r2SCAN+rVV10 run on Ca₂Sn₂Bi (space group Cmmm, No. 65), spin-unpolarized finished: atomic volume = 30.0 Å³ per atom
DFT (r2SCAN) run on Ag₂CuCoO₄ (space group P2/m, No. 10) finished: total magnetic moment per atom = 0.00 μB per atom
DFT (r2SCAN) run on LuMn₂O₅ (space group Pbam, No. 55) finished: maximum atomic magnetic moment μ_max = 3.15 μ_B, μ0M = 0.00 T, energy of the lowest non-ferromagnetic order relative to the ferromagnetic state = -27 meV per magnetic atom
the Boltzmann equation for a metal (on r2SCAN's electron-phonon coupling, with PBEsol's spin-orbit correction) run on L12 ScIr3 (space group Pm-3m) finished: electronic mean free path ℓ at T = 300 K from r²SCAN, with any spin–orbit coupling correction included = 3.2 nm, r2SCAN electron-phonon resistivity at 300 K, SOC-corrected where applicable = 27.49 uOhm cm, ρ(300 K) for 8 nm × 8 nm wire (r2SCAN, SOC-corrected where applicable) = 36.8 uOhm cm, r2SCAN Drude scattering time τ of electrons at 300 K, including any SOC correction = 5.8 fs, r2SCAN electrical resistivity anisotropy ratio (max/min, including any SOC correction) = 1.00, electrical resistivity due to phonon scattering at 300 K in the direction of highest conductivity (r²SCAN plus any spin-orbit coupling correction) = 27.49 uOhm cm